DFT results

a free-standing (001) film of 6 cation layers cut from monoclinic (P21/c) ZrO2, 2×1 cell, bare, doped with 1 Ca for Zr and 1 O vacancy per 54 Å² cell, dopants in the second cation layer by one-shot HSE06 on r2SCAN+rVV10 orbitals and geometries (remark: the same calculation in r2SCAN+rVV10 missed its lab check; includes a move of the O vacancy to the surface; the doped film is only metastable with the dopants in the middle) -> energy change on moving Ca from the film's middle to the site, negative if favorable -0.922 eV per Ca